Relaxed structures from a DFT study of an ordered monolayer of the thiol C11H25NS (R-SH → RS* + H*, R = 11-aminoundecyl, H* on a surface anion) on bare rutile TiO2(110)

They can include metastable forms, forms that only their symmetry keeps from distorting, and reference structures, such as a clean host or a free molecule. Many lattices were held, and may come from another functional. Learned potentials proposed many of the starting structures, and made any amorphous part.

A slab (22 C, 54 H, 2 N, 26 O, 2 S and 12 Ti atoms), relaxed in rev-vdW-DF2 with the first 18 atoms held:
118
Lattice="4.7614 3.4867 0 -3.8299 5.23 0 0 0 48" pbc="T T F"
H -3.136 5.734 1
H -0.756 7.477 1
H -0.01 4.998 1.433
H 2.371 6.741 1.433
O -1.346 6.812 1.391
O 1.035 8.555 1.391
O -1.915 2.615 2.001
O 0.466 4.358 2.001
Ti 0 0 3.27
Ti 2.381 1.743 3.27
O 0.441 1.895 3.27
Ti -0.725 3.487 3.27
O 2.821 3.639 3.27
O -1.89 5.078 3.27
Ti 1.656 5.23 3.27
O 0.491 6.821 3.27
O -1.915 2.615 4.538
O 0.466 4.358 4.538
O -3.796 5.215 5.302
O -1.417 6.956 5.312
O 0.047 2.449 6.547
O 2.422 4.188 6.545
Ti -2.595 6.099 6.477
Ti 0.491 4.343 6.562
O -1.452 4.501 6.588
O 0.918 6.236 6.587
Ti -0.153 7.889 6.59
Ti -1.888 2.598 6.693
O 2.38 1.76 7.855
O -3.818 5.22 7.873
O -1.875 2.56 8.579
O 0.503 4.31 8.561
Ti -1.434 6.961 9.642
Ti -0.65 3.496 9.944
O -1.843 5.091 9.903
Ti 1.632 5.157 9.921
O 0.46 6.786 9.934
O 0.483 1.858 10.022
O 2.834 3.591 10
Ti -3.794 5.2 9.991
O 0.473 4.353 11.106
O -1.941 2.653 11.189
H 2.322 6.744 11.836
H -1.515 6.074 12.322
S 1.098 8.419 12.363
C -2.38 6.063 13.015
H 1.02 1.849 13.05
H 2.352 4.327 13.135
S 1.775 4.99 14.166
H -1.261 4.719 14.288
C -1.925 5.595 14.401
H -0.76 2.377 14.576
H -0.325 7.034 14.659
H -2.807 5.245 14.968
C 3.313 5.206 15.133
H 3.789 4.22 15.246
C -1.228 6.695 15.201
H 1.931 2.342 15.265
H -2.257 3.295 16.378
H -0.112 5.415 16.548
C 3.003 5.802 16.501
C -0.849 6.239 16.61
H 0.211 3.154 16.831
H 2.283 5.149 17.032
H 0.599 7.803 16.984
H -1.744 5.813 17.108
H 0.011 1.507 17.449
C -0.499 2.485 17.354
H 2.792 2.952 17.534
C -0.292 7.366 17.477
C -0.798 3.034 18.748
H -1.301 4.015 18.657
H 0.837 6.117 18.837
C 0.083 6.926 18.891
H 1.162 3.865 19.14
H -1.523 2.366 19.253
H -3.261 5.028 19.266
H -0.806 6.48 19.38
C 0.441 3.181 19.63
H 0.953 2.204 19.71
H 3.688 3.634 19.823
C 0.618 8.062 19.761
C 0.121 3.702 21.031
H -0.396 4.677 20.951
H 1.767 6.82 21.11
C 1.005 7.62 21.172
H 2.069 4.543 21.439
H -0.601 3.015 21.517
H -2.35 5.732 21.541
H 0.124 7.165 21.667
C 1.349 3.855 21.925
H 1.869 2.881 22.008
C -3.225 5.273 22.04
H -0.162 0.839 22.103
H 0.493 5.347 23.233
C 1.025 4.38 23.323
H -2.049 4.059 23.395
C -2.836 4.835 23.452
H 2.97 5.235 23.66
H 0.32 3.687 23.822
H -1.501 6.498 23.798
H 1.06 7.851 23.952
C 2.262 4.574 24.199
H 2.787 3.607 24.321
C -2.348 5.994 24.316
H 0.676 1.512 24.396
H 1.355 6.094 25.446
H -0.884 2.687 25.636
C 1.97 5.183 25.571
H -1.111 5.065 25.685
N -2.013 5.552 25.677
H 1.376 4.479 26.188
C -1.511 2.085 26.323
H -1.911 6.356 26.303
H 3.841 4.667 26.556
H -2.243 3.697 27.349
N -1.683 2.862 27.549
H 2.587 5.804 28.262

A slab (22 C, 54 H, 2 N, 26 O, 2 S and 12 Ti atoms), relaxed in rev-vdW-DF2 with the first 18 atoms held:
118
Lattice="-6.2106 3.4867 0 -4.7614 -3.4867 0 0 0 48" pbc="T T F"
H -10.278 0.504 1
H -7.898 2.247 1
H -7.152 -0.232 1.433
H -4.771 1.511 1.433
O -8.488 1.582 1.391
O -6.107 3.325 1.391
O -6.676 -0.872 2.001
O -4.296 0.872 2.001
Ti -2.381 -1.743 3.27
O -4.321 -1.591 3.27
O -9.032 -0.152 3.27
Ti -5.486 0 3.27
Ti 0 0 3.27
O -1.94 0.152 3.27
O -6.651 1.591 3.27
Ti -3.105 1.743 3.27
O -6.676 -0.872 4.538
O -4.296 0.872 4.538
O -10.955 -0.005 5.324
O -8.573 1.738 5.317
Ti -9.747 0.871 6.509
Ti -7.392 2.601 6.509
O -4.714 -1.043 6.571
O -8.61 -0.713 6.569
O -2.331 0.702 6.576
O -6.231 1.03 6.568
Ti -6.661 -0.878 6.676
Ti -4.282 0.863 6.69
O -10.949 -0.012 7.864
O -8.576 1.734 7.902
O -6.665 -0.858 8.56
O -4.297 0.872 8.556
Ti -6.2 3.479 9.661
Ti -2.388 -1.734 9.797
O -1.893 0.145 9.944
Ti -7.843 -1.731 9.992
O -4.307 -1.634 10.004
O -9.056 -0.133 9.995
Ti -5.483 0.006 10.031
O -6.648 1.637 10.025
O -6.676 -0.87 11.133
O -4.258 0.852 11.12
S -8.388 1.884 12.511
H -7.914 0.623 12.747
H -3.605 1.477 12.733
H -4.223 -2.791 12.997
H -4.419 -1.024 13.026
C -3.779 -1.851 13.369
S -3.362 1.865 14.014
H -5.416 0.602 14.186
H -5.738 2.344 14.281
C -5.056 1.549 14.621
C -3.624 -1.865 14.893
H -5.459 -2.982 15.206
H -3.167 -0.908 15.207
H -9.129 0.822 15.177
H -5.654 -1.247 15.315
C -4.972 -2.067 15.596
C -5.029 1.473 16.14
H -6.864 0.345 16.334
H -7.081 2.091 16.438
H -4.355 0.656 16.453
H -4.582 2.402 16.546
C -6.412 1.267 16.748
C -4.895 -2.149 17.124
H -4.222 -2.972 17.424
H -1.97 0.218 17.376
H -6.94 -1.525 17.475
H -4.429 -1.227 17.524
C -6.267 -2.348 17.779
C -6.364 1.183 18.27
H -8.187 0.048 18.51
H -5.687 0.363 18.572
H -8.411 1.793 18.601
H -5.907 2.107 18.673
C -7.733 0.976 18.909
C -6.228 -2.432 19.308
H -3.295 -0.083 19.547
H -0.791 0.237 19.617
H -3.521 1.66 19.636
H -5.775 -1.506 19.715
C -2.843 0.845 19.948
C -7.679 0.901 20.432
H -9.494 -0.245 20.679
H -6.995 0.088 20.736
H -3.519 -1.989 20.761
H -7.227 1.831 20.827
C -9.046 0.688 21.074
C -2.81 0.769 21.477
H -4.625 -0.387 21.706
H -2.127 -0.041 21.791
H -4.87 1.354 21.788
H -7.129 -1.786 21.88
C -4.186 0.547 22.109
C -8.995 0.621 22.598
H -6.025 2.928 22.85
H -4.846 -2.307 22.921
H -8.3 -0.181 22.907
H -8.559 1.559 22.991
C -10.359 0.385 23.241
C -4.165 0.473 23.639
H -6.251 0.985 23.849
H -5.924 -0.751 23.86
H -3.479 -0.324 23.973
H -3.756 1.415 24.051
C -5.548 0.217 24.235
C -10.306 0.323 24.766
H -7.301 2.562 24.973
H -6.162 -2.672 25.131
H -9.577 -0.445 25.084
H -3.732 -2.2 25.17
C -0.684 0.01 25.399
N -5.514 0.141 25.704
H -6.39 -0.258 26.052
H -5.461 1.079 26.12
N -0.536 -0.189 26.847
H -4.983 -2.803 27.283
H -1.439 -0.416 27.272

A slab (22 C, 54 H, 2 N, 26 O, 2 S and 12 Ti atoms), relaxed in rev-vdW-DF2 with the first 18 atoms held:
118
Lattice="4.7614 3.4867 0 -3.8299 5.23 0 0 0 48" pbc="T T F"
H -3.136 5.734 1
H -0.756 7.477 1
H -0.01 4.998 1.433
H 2.371 6.741 1.433
O -1.346 6.812 1.391
O 1.035 8.555 1.391
O -1.915 2.615 2.001
O 0.466 4.358 2.001
Ti 0 0 3.27
Ti 2.381 1.743 3.27
O 0.441 1.895 3.27
Ti -0.725 3.487 3.27
O 2.821 3.639 3.27
O -1.89 5.078 3.27
Ti 1.656 5.23 3.27
O 0.491 6.821 3.27
O -1.915 2.615 4.538
O 0.466 4.358 4.538
O -3.813 5.227 5.33
O -1.425 6.959 5.33
Ti -1.894 2.597 6.507
Ti 0.472 4.361 6.51
O 0.05 2.463 6.561
O 2.411 4.192 6.559
O -1.469 4.496 6.57
Ti -2.62 6.096 6.569
O 0.932 6.254 6.568
Ti -0.239 7.84 6.571
O -3.82 5.233 7.905
O -1.426 6.961 7.91
O -1.872 2.567 8.545
O 0.456 4.392 8.544
Ti -0.71 3.48 9.77
Ti 1.673 5.223 9.768
Ti -0.021 0.049 9.853
O 0.455 1.911 9.923
O 2.82 3.644 9.925
O -1.866 5.052 9.929
O 0.524 6.804 9.937
Ti -1.395 6.916 9.853
O -1.945 2.676 11.14
O 0.533 4.271 11.138
H -2.378 3.297 11.77
H 0.981 3.648 11.757
S 2.362 1.836 12.436
S -3.774 5.167 12.394
H 0.397 5.627 12.764
H 2.908 4.776 12.935
H -0.32 2.174 13.142
C -0.838 1.224 13.346
H -1.11 4.881 13.343
C -0.503 5.802 13.361
C 3.867 4.443 14.845
C -0.088 6.156 14.782
H 0.565 7.044 14.754
H 3.064 3.712 15.046
H 0.556 5.317 15.123
H 0.046 0.499 15.192
H -1.98 2.811 15.208
H 1.948 1.927 15.468
H -0.256 2.883 15.606
C -1.151 2.231 15.658
C -1.193 6.361 15.812
H -1.798 5.439 15.897
C 3.284 5.393 17.116
H 0.064 7.594 17.06
H 2.335 4.821 17.151
C -0.617 6.729 17.18
H -0.7 1.224 17.512
H 0.017 5.896 17.543
H -2.368 3.805 17.671
H 1.537 2.674 17.884
C -1.585 3.115 18.043
H -0.635 3.684 18.018
C 2.171 1.839 18.243
H -2.339 6.208 18.39
H 3.502 3.07 19.417
C -1.897 2.712 19.484
H 1.9 5.652 19.508
C 2.808 2.221 19.579
H -1.131 1.988 19.828
H -0.393 6.61 19.933
H -2.735 4.594 20.154
H 1.199 3.456 20.341
H -0.996 4.43 20.445
C -1.955 3.876 20.472
C 1.812 2.596 20.675
H 1.105 1.758 20.838
H 3.217 3.773 21.816
C -2.238 3.418 21.902
H 1.56 6.355 21.92
C 2.505 2.942 21.992
H -1.465 2.685 22.208
H -0.708 7.309 22.312
H -3.032 5.303 22.614
H 0.94 4.191 22.82
C -2.29 4.546 22.933
H -1.311 5.064 22.962
C 1.562 3.329 23.131
H 0.859 2.496 23.329
H 3.013 4.521 24.201
C -2.65 4.032 24.325
H 1.115 7.038 24.291
C 2.327 3.678 24.406
H -1.938 3.241 24.627
H 2.967 2.823 24.696
H 0.522 0.718 25.094
H 0.76 4.866 25.313
C -2.665 5.104 25.408
H -1.638 5.513 25.525
C 1.446 4.044 25.593
H 0.807 3.171 25.85
N -3.211 4.543 26.658
N 2.286 4.499 26.717
H 1.968 7.105 26.828
H 3.064 3.84 26.853
H -2.962 5.135 27.455
H 1.746 4.509 27.586

A slab (22 C, 56 H, 2 N, 39 O, 2 S and 18 Ti atoms), relaxed in rev-vdW-DF2 with the first 27 atoms held:
139
Lattice="-8.5913 1.7433 0 1.4492 -6.9734 0 0 0 48" pbc="T T F"
H -6.449 -4.726 1
H -4.068 -2.983 1
H -1.687 -1.239 1
H -3.322 -5.462 1.433
H -0.941 -3.719 1.433
O -4.658 -3.648 1.391
O -2.277 -1.905 1.391
H -7.152 -0.232 1.433
O -8.488 1.582 1.391
O -0.466 -4.358 2.001
O -6.676 -0.872 2.001
O -4.296 0.872 2.001
O -5.202 -5.382 3.27
Ti -1.656 -5.23 3.27
O -2.821 -3.639 3.27
Ti -4.761 -3.487 3.27
Ti 0.725 -3.487 3.27
O -6.701 -3.335 3.27
O -0.441 -1.895 3.27
Ti -2.381 -1.743 3.27
O -4.321 -1.591 3.27
Ti -5.486 0 3.27
Ti 0 0 3.27
O -1.94 0.152 3.27
O -0.466 -4.358 4.538
O -6.676 -0.872 4.538
O -4.296 0.872 4.538
O -7.127 -5.221 5.297
O -4.73 -3.469 5.324
O -2.391 -1.762 5.316
Ti -1.195 -0.895 6.419
Ti -5.896 -4.31 6.513
O -0.023 -2.461 6.539
O -6.224 1.029 6.54
O -0.892 -6.262 6.57
Ti -0.462 -4.363 6.609
O -2.4 -4.208 6.569
O -7.107 -2.775 6.576
O -4.722 -1.028 6.587
Ti -4.288 0.867 6.62
Ti -3.588 -2.635 6.664
Ti -6.675 -0.855 6.678
O -8.555 1.7 7.814
O -4.752 -3.508 7.894
O -2.351 -1.739 7.899
O -0.486 -4.305 8.541
O -6.69 -0.818 8.564
O -4.319 0.876 8.567
Ti -7.142 -5.21 9.587
O -6.726 -3.349 9.848
Ti -2.363 -1.742 9.782
O -1.892 0.182 9.849
Ti 0.657 -3.517 9.882
Ti -5.424 0.07 9.931
O -5.244 -5.37 10.036
Ti -1.64 -5.224 10.015
O -2.813 -3.592 9.977
Ti -4.77 -3.482 10.022
O -0.432 -1.838 10.011
O -4.307 -1.598 10.001
O -0.425 -4.361 11.096
O -4.283 0.868 11.118
O -6.658 -0.922 11.196
H -6.252 -1.601 11.807
S -4.989 -3.335 12.423
H -7.319 1.384 12.367
S -2.289 -1.152 12.45
H -0.205 -2.307 12.635
H -3.375 -1.866 12.884
H -1.926 -4.081 13.11
C -5.568 -4.906 13.177
C -1.026 -2.132 13.346
H -3.593 -5.737 13.384
H -6.459 -4.664 13.781
C -1.543 -3.441 13.92
H -6.711 -0.589 13.871
C -4.471 -5.554 14.027
H 0.395 -4.391 14.003
H -0.652 -1.477 14.149
H -1.266 -6.157 14.562
H -2.393 -3.234 14.598
C -0.443 -4.167 14.693
C -6.37 0.1 14.664
H -4.153 -4.848 14.815
H -4.392 -0.756 14.84
C -0.927 -5.457 15.347
H -6.043 -2.593 15.273
H -7.249 0.281 15.313
H -0.036 -3.493 15.47
C -5.275 -0.587 15.484
H 1.046 -6.306 15.606
H -1.816 -5.238 15.971
H -2.065 -1.175 16.042
C -5.721 -1.919 16.089
C 0.138 -6.127 16.214
H -3.758 -2.806 16.294
H -4.938 0.091 16.292
H -6.618 -1.752 16.717
H -5.445 -4.619 16.756
C -1.764 -0.471 16.841
C -4.646 -2.613 16.926
H 0.452 -5.428 17.013
H 0.213 -1.298 17.123
H -2.679 -0.294 17.438
H -1.452 -3.143 17.547
C -5.111 -3.928 17.553
H -4.301 -1.933 17.727
C -0.701 -1.125 17.723
H -3.148 -4.799 17.764
H -6.005 -3.737 18.177
H -6.319 0.371 18.251
C -4.036 -4.609 18.399
C -1.151 -2.444 18.352
H -0.401 -0.418 18.52
H -7.761 -1.54 18.604
H -0.878 -5.104 19.015
H -2.055 -2.271 18.966
C -5.927 1.045 19.035
H -3.958 0.162 19.071
H -3.697 -3.912 19.188
C -0.077 -3.11 19.215
H -5.581 -1.662 19.672
H -6.772 1.232 19.726
C -0.541 -4.431 19.827
C -4.788 0.349 19.777
H -7.161 -3.552 20.008
H 0.229 -2.416 20.022
C -5.16 -0.976 20.429
H -1.739 -0.065 20.447
H -1.422 -4.254 20.468
H -2.932 -5.95 20.553
C 0.529 -5.149 20.644
N -3.957 -1.607 20.995
N 0.005 -6.407 21.2
H -5.963 -0.801 21.178
H 0.842 -4.509 21.489
H -4.197 -2.458 21.508
H -3.505 -0.967 21.657
H -0.716 0.073 21.723

A slab (22 C, 56 H, 2 N, 39 O, 2 S and 18 Ti atoms), relaxed in rev-vdW-DF2 with the first 27 atoms held:
139
Lattice="-8.5913 1.7433 0 1.4492 -6.9734 0 0 0 48" pbc="T T F"
H -6.449 -4.726 1
H -4.068 -2.983 1
H -1.687 -1.239 1
H -3.322 -5.462 1.433
H -0.941 -3.719 1.433
O -4.658 -3.648 1.391
O -2.277 -1.905 1.391
H -7.152 -0.232 1.433
O -8.488 1.582 1.391
O -0.466 -4.358 2.001
O -6.676 -0.872 2.001
O -4.296 0.872 2.001
O -5.202 -5.382 3.27
Ti -1.656 -5.23 3.27
O -2.821 -3.639 3.27
Ti -4.761 -3.487 3.27
Ti 0.725 -3.487 3.27
O -6.701 -3.335 3.27
O -0.441 -1.895 3.27
Ti -2.381 -1.743 3.27
O -4.321 -1.591 3.27
Ti -5.486 0 3.27
Ti 0 0 3.27
O -1.94 0.152 3.27
O -0.466 -4.358 4.538
O -6.676 -0.872 4.538
O -4.296 0.872 4.538
O -4.719 -3.489 5.309
O -2.371 -1.784 5.307
O -8.558 1.719 5.292
O -0.885 -6.266 6.515
Ti -5.881 -4.334 6.459
O -7.101 -2.782 6.539
O -4.716 -1.035 6.547
Ti -1.223 -0.93 6.465
Ti -0.444 -4.378 6.585
O -2.386 -4.227 6.59
O -0.001 -2.48 6.578
Ti -6.653 -0.885 6.593
Ti -4.274 0.845 6.585
O -6.211 1.008 6.575
Ti -3.543 -2.636 6.744
O 1.443 -6.967 7.81
O -4.76 -3.508 7.887
O -2.356 -1.724 7.885
O -6.606 -0.915 8.546
O -0.445 -4.424 8.555
O -4.218 0.813 8.571
Ti -8.561 1.713 9.574
O -5.194 -5.43 9.841
Ti -1.626 -5.264 9.775
O -0.369 -1.901 9.821
O -2.773 -3.664 9.943
O -6.712 -3.38 9.869
Ti -7.776 -1.748 9.908
Ti -5.496 -0.099 9.937
Ti -4.753 -3.546 10.003
Ti -2.316 -1.77 10.04
O -4.295 -1.652 10.028
O -1.88 0.125 10.021
O -6.669 -0.885 11.091
O -2.845 -6.072 11.18
O -0.445 -4.342 11.177
H -3.314 -5.438 11.799
H -0.849 -3.677 11.808
S -5.027 -4.148 12.318
H -0.042 -6.59 12.43
S -2.085 -1.98 12.393
H -4.872 -1.779 12.702
H -7.272 -2.471 13.228
C -1.696 -0.369 13.206
C -5.116 -2.638 13.342
H -3.792 0.033 13.428
H -0.78 -0.51 13.804
H -1.12 -4.787 13.955
C -6.478 -2.435 13.994
H -6.331 -0.283 13.957
H -4.323 -2.716 14.103
C -2.893 0.041 14.065
C -1.326 -5.555 14.725
H -6.684 -3.254 14.71
C -6.496 -1.081 14.708
H -3.46 -5.21 14.75
H -0.052 -2.56 14.777
H -3.061 -0.725 14.845
H -0.468 -5.533 15.422
H -2.379 -3.047 15.438
H -5.639 -1.027 15.408
H -7.558 1.366 15.437
C -2.617 -5.196 15.469
C -7.783 -0.786 15.473
H -2.841 -5.99 16.209
C -2.584 -3.843 16.18
H -4.734 -3.555 16.223
H 0.625 -3.33 16.217
C -7.735 0.566 16.185
H -1.28 -0.857 16.311
H -1.736 -3.818 16.892
C -3.882 -3.528 16.929
H -3.675 -1.374 16.916
H -6.856 0.59 16.859
H -7.268 -3.944 17.013
C -0.404 -0.859 16.987
C 1.116 -6.502 17.735
H -4.084 -4.334 17.662
C -3.862 -2.18 17.651
H -6.006 -1.887 17.719
H -0.59 -1.675 17.713
H -1.023 -6.185 17.824
H -2.998 -2.148 18.344
H -6.621 -4.776 18.437
C -5.148 -1.866 18.417
H -4.894 0.279 18.39
C -0.157 -6.18 18.515
H 0.143 -4.038 18.517
C -5.108 -0.514 19.133
C -0.098 -4.839 19.243
H -2.23 -4.481 19.237
H -5.35 -2.67 19.154
H -7.25 -0.156 19.172
H -1.791 -0.012 19.251
H -4.255 -0.497 19.838
H -4.641 -5.008 19.857
C -6.399 -0.169 19.877
H 0.739 -4.862 19.966
C -1.397 -4.488 19.969
H -1.021 -2.358 19.957
H -3.37 -2.762 20.597
H -6.623 -0.965 20.615
C -6.326 1.175 20.593
H -1.645 -5.273 20.707
C -1.35 -3.139 20.676
N -7.618 1.517 21.21
H -4.034 -5.809 21.314
N -2.641 -2.835 21.314
H -0.582 -3.172 21.471
H -6.08 -4.59 21.749
H -2.604 -1.922 21.776
H -7.887 0.79 21.88

A slab (22 C, 56 H, 2 N, 39 O, 2 S and 18 Ti atoms), relaxed in rev-vdW-DF2 with the first 27 atoms held:
139
Lattice="7.142 5.2301 0 -3.8299 5.23 0 0 0 48" pbc="T T F"
H -3.136 5.734 1
H -0.756 7.477 1
H 1.625 9.221 1
H -0.01 4.998 1.433
H 2.371 6.741 1.433
O -1.346 6.812 1.391
H 4.751 8.485 1.433
O 1.035 8.555 1.391
O 3.415 10.299 1.391
O -1.915 2.615 2.001
O 0.466 4.358 2.001
O 2.846 6.102 2.001
Ti 0 0 3.27
Ti 2.381 1.743 3.27
O 0.441 1.895 3.27
Ti -0.725 3.487 3.27
Ti 4.761 3.487 3.27
O 2.821 3.639 3.27
O -1.89 5.078 3.27
Ti 1.656 5.23 3.27
O 5.202 5.382 3.27
O 0.491 6.821 3.27
Ti 4.037 6.973 3.27
O 2.871 8.565 3.27
O -1.915 2.615 4.538
O 0.466 4.358 4.538
O 2.846 6.102 4.538
O -3.795 5.202 5.289
O -1.395 6.964 5.306
O 0.945 8.677 5.305
O 0.052 2.454 6.517
O 2.424 4.191 6.544
O 4.803 5.932 6.521
Ti -2.559 6.118 6.458
Ti 2.096 9.522 6.464
Ti -1.886 2.582 6.59
Ti 0.484 4.337 6.584
O -1.455 4.487 6.584
Ti 2.868 6.076 6.583
O 0.932 6.234 6.59
O 3.318 7.981 6.587
Ti -0.237 7.826 6.745
O -0.009 0.04 7.805
O -1.453 6.955 7.883
O 0.963 8.729 7.878
O -1.83 2.53 8.546
O 0.521 4.305 8.566
O 2.894 6.032 8.562
Ti -3.787 5.186 9.567
Ti 1.682 5.199 9.76
O 2.958 8.549 9.788
Ti -0.747 3.417 9.941
O -1.897 5.012 9.85
O 0.524 6.793 9.941
Ti 4.122 6.995 9.907
O 0.476 1.838 10
O 2.854 3.621 9.979
O 5.277 5.345 10.011
Ti -1.437 6.948 10.024
Ti 0.971 8.719 10.021
O -1.912 2.613 11.1
O 0.451 4.392 11.18
O 2.871 6.098 11.157
H -0.064 5.017 11.777
H 2.503 6.669 11.881
H 0.042 1.218 12.289
S 1.312 8.436 12.34
S -1.36 6.699 12.404
H 4.939 5.58 12.694
C 0.778 1.283 13.106
H 2.685 4.525 13.147
C 4.82 4.698 13.34
H 0.646 3.408 13.401
H -1.667 2.472 13.707
H -3.077 5.57 13.677
C 0.475 2.495 13.994
C 3.426 4.645 13.955
H 5.599 4.732 14.119
H 3.259 6.798 14.152
C -0.951 2.515 14.549
H 0.972 5.848 14.496
H 3.338 3.745 14.588
H 1.202 2.526 14.827
H -1.079 4.666 14.768
C 3.115 5.895 14.776
H 3.753 8.945 15.149
H -1.128 1.612 15.163
C 1.695 5.893 15.334
C -1.24 3.763 15.389
H 3.84 5.984 15.608
H 1.543 8.031 15.584
H 1.536 4.975 15.932
H -0.751 7.066 15.946
C -2.652 3.786 15.974
H -0.504 3.832 16.214
H -2.816 5.933 16.215
C 1.392 7.119 16.191
H 5.862 4.957 16.606
H 4.335 8.108 16.587
C -2.954 5.02 16.825
C -0.017 7.125 16.774
H 3.672 4.038 17.033
H 2.129 7.182 17.016
H 1.374 3.089 17.393
C 6.61 5.02 17.421
H -0.171 6.209 17.375
C 3.517 3.122 17.634
H -2.218 5.096 17.647
H -0.679 1.931 17.678
H 2.639 9.332 18.022
H 4.167 6.217 18.075
C 2.108 3.13 18.221
C 6.32 6.246 18.285
H 4.258 3.177 18.456
H 2.009 5.276 18.504
H -0.322 4.353 18.742
H 1.95 2.21 18.814
C 4.916 6.265 18.889
H -0.066 1.075 19.093
H -2.286 3.18 19.139
C 1.812 4.356 19.088
H 4.76 5.353 19.496
H 2.519 7.516 19.498
C 0.373 4.385 19.601
C 4.664 7.504 19.745
H 2.516 4.381 19.942
H 0.291 6.524 19.884
H 0.176 3.469 20.188
C 3.259 7.601 20.324
C 0.037 5.608 20.448
H 3.231 9.655 20.489
H 5.388 7.534 20.58
N -1.403 5.656 20.75
H 3.07 6.75 21.002
N 3.124 8.841 21.103
H -1.71 4.816 21.253
H 0.68 5.607 21.356
H -1.617 6.452 21.357
H 2.198 8.907 21.532

A slab (11 C, 29 H, 1 N, 26 O, 1 S and 12 Ti atoms), relaxed in rev-vdW-DF2 with the first 18 atoms held:
80
Lattice="-6.2106 3.4867 0 -4.7614 -3.4867 0 0 0 48" pbc="T T F"
H -10.278 0.504 1
H -7.898 2.247 1
H -7.152 -0.232 1.433
H -4.771 1.511 1.433
O -8.488 1.582 1.391
O -6.107 3.325 1.391
O -6.676 -0.872 2.001
O -4.296 0.872 2.001
Ti -2.381 -1.743 3.27
O -4.321 -1.591 3.27
O -9.032 -0.152 3.27
Ti -5.486 0 3.27
Ti 0 0 3.27
O -1.94 0.152 3.27
O -6.651 1.591 3.27
Ti -3.105 1.743 3.27
O -6.676 -0.872 4.538
O -4.296 0.872 4.538
O -8.578 1.74 5.312
O -6.199 3.48 5.304
Ti -7.404 2.596 6.476
O -4.713 -1.024 6.571
O -8.605 -0.722 6.56
O -2.345 0.71 6.574
Ti -9.849 0.806 6.597
Ti -4.277 0.856 6.569
O -6.219 1.026 6.562
Ti -6.676 -0.865 6.69
O -10.951 0.004 7.884
O -8.559 1.72 7.855
O -6.676 -0.843 8.571
O -4.289 0.895 8.564
Ti -8.571 1.729 9.642
O -4.259 -1.579 9.932
Ti -5.411 0.047 9.928
O -1.949 0.114 9.935
Ti -3.15 1.737 9.944
O -8.995 -0.113 10.011
Ti -0.023 0.009 10.005
O -6.666 1.6 10.014
O -4.275 0.872 11.104
O -6.597 -0.943 11.183
H -6.065 -1.58 11.786
H -7.646 0.931 12.346
S -4.86 -3.098 12.38
H -2.38 -0.337 12.78
C -1.401 -0.574 13.237
C -7.373 1.406 13.303
H -8.461 -1.14 13.436
H -6.296 1.199 13.44
H -1.413 -0.147 14.255
H -9.24 1.08 14.345
C -8.126 -0.765 14.422
C -8.184 0.763 14.431
H -7.074 -1.096 14.539
H -4.438 0.149 14.596
H -7.826 1.141 15.407
H -5.281 2.406 15.364
C -4.228 2.1 15.521
C -4.147 0.574 15.578
H -3.094 0.271 15.736
H -5.209 -1.989 15.752
H -8.698 -0.96 16.502
H -6.069 0.244 16.52
C -4.908 -1.572 16.734
C -5.013 -0.048 16.674
H -1.277 -0.625 16.843
H -3.854 -1.873 16.884
H -6.821 -1.879 17.708
H -4.715 0.381 17.654
C -5.769 -2.203 17.831
C -0.943 -0.244 17.825
H -6.101 2.92 17.938
N -8.017 1.127 18.744
H -5.44 -1.821 18.818
H -2.838 -0.543 18.816
H -7.064 0.755 18.779
C -1.795 -0.897 18.907
H -8.542 0.676 19.497
H -1.432 -0.564 19.905

A slab (11 C, 29 H, 1 N, 26 O, 1 S and 12 Ti atoms), relaxed in rev-vdW-DF2 with the first 18 atoms held:
80
Lattice="4.7614 3.4867 0 -3.8299 5.23 0 0 0 48" pbc="T T F"
H -3.136 5.734 1
H -0.756 7.477 1
H -0.01 4.998 1.433
H 2.371 6.741 1.433
O -1.346 6.812 1.391
O 1.035 8.555 1.391
O -1.915 2.615 2.001
O 0.466 4.358 2.001
Ti 0 0 3.27
Ti 2.381 1.743 3.27
O 0.441 1.895 3.27
Ti -0.725 3.487 3.27
O 2.821 3.639 3.27
O -1.89 5.078 3.27
Ti 1.656 5.23 3.27
O 0.491 6.821 3.27
O -1.915 2.615 4.538
O 0.466 4.358 4.538
O -3.805 5.206 5.304
O -1.421 6.95 5.313
O 0.052 2.449 6.54
O 2.428 4.189 6.546
Ti -0.249 7.812 6.476
Ti 0.487 4.335 6.564
O -1.446 4.504 6.587
Ti -2.692 6.027 6.594
O 0.922 6.238 6.589
Ti -1.892 2.593 6.694
O 2.381 1.763 7.856
O -3.803 5.228 7.881
O -1.858 2.57 8.575
O 0.516 4.305 8.558
Ti -1.415 6.968 9.645
O -1.833 5.107 9.947
Ti 1.643 5.173 9.909
O 0.484 6.786 9.878
O 0.499 1.875 10.01
Ti -0.626 3.492 9.955
O 2.868 3.598 10.024
Ti -3.783 5.202 9.99
O 0.49 4.373 11.098
O -1.935 2.66 11.187
H 2.326 6.81 11.788
H -0.911 7.154 12.133
S -3.581 4.904 12.378
H 2.401 4.316 12.938
C -0.387 7.657 12.971
H 0.668 2.501 13.126
C 2.541 3.467 13.628
H -0.122 6.856 13.68
C 1.179 2.895 14.023
H 0.127 4.773 14.003
H -1.632 3.034 14.255
H 3.058 3.87 14.519
H 1.318 2.029 14.699
C 0.288 3.931 14.703
C -1.067 3.378 15.143
H -2.095 5.268 15.279
H 0.943 6.947 15.541
H 0.814 4.353 15.582
H -0.907 2.476 15.768
C -1.904 4.389 15.925
C 1.522 7.315 16.409
H -0.379 0.522 16.571
H 2.594 2.248 16.656
H -1.32 4.758 16.79
H 1.698 6.428 17.047
C 0.677 8.325 17.184
C 3.129 2.559 17.574
H 0.368 2.842 17.646
H 2.211 4.518 17.729
H -3.536 5.157 18.092
H -0.582 6.873 18.183
C 2.276 3.586 18.32
C 0.86 3.096 18.602
H 0.91 2.153 19.188
N 0.055 4.146 19.247
H 2.769 3.857 19.275
H -0.912 3.835 19.37
H 0.42 4.35 20.181
